Computed values

Task: estimate the r²SCAN result for Ag at the Σ11 (332) symmetric tilt grain boundary about [1-10] in bcc Mo (solute at the most compressed Mo site of the GB, 1 atom per 0.93 nm²) (remark: this method missed its lab check).
Answer: segregation energy from a substitutional site in bulk Mo (negative if bound) 0.30 eV

Q: What does r²SCAN give for phosphorus segregated at the Mo(001)∥TiN(001) coincidence interface (ground-state interstitial site, one solute per 0.79 nm² of interface, 8:9 surface-cell match, rotation angle 45°, TiN under -0.7% and -0.7% in-plane strain) (remark: not checked against measurements; an idealized interface, with no sites tried inside the TiN)?
A: The segregation energy from a substitutional site in bulk Mo (negative if bound) is -1.42 eV.

Task: estimate the RPBE result for tungsten at the coincidence-lattice interface between the (110) face of Mo and the (0001) face of Ru (one solute atom per 1.05 nm², with Ru strained 3% and 0.9% to fit a 15:16 surface-cell match at 24.7° rotation) (remark: not checked against measurements; an idealized interface, with no sites tried inside the Ru).
Answer: segregation energy from a substitutional site in bulk Mo (negative if bound) (most stable site) 0.01 eV

Q: What does r²SCAN give for P at the Mo(110)/α-quartz SiO2(0001) coincidence interface with O-terminated SiO2 (interfacial solute density of one atom per 1.19 nm², 17:6 surface cells in coincidence at 4.7°, SiO2 side strained by -0.9% and -4.3%) (remark: not checked against measurements; an idealized interface, with no sites tried inside the SiO2; the partner has distorted)?
A: The segregation energy from a substitutional site in bulk Mo (negative if bound) (most stable site) is -1.50 eV.

Task: estimate the r²SCAN result for interfacial Mn in the Mo(110)/Si3N4(0001) coincidence interface (beta polymorph of Si3N4) (substituting at the most open Mo lattice site, areal density one solute per 1.05 nm², 15:2 cell matching, rotation angle 19.5°, Si3N4 in-plane strains of 3.6% and 1.5%) (remark: not checked against measurements; an idealized interface, with no sites tried inside the Si3N4).
Answer: segregation energy from a substitutional site in bulk Mo (negative if bound) -0.51 eV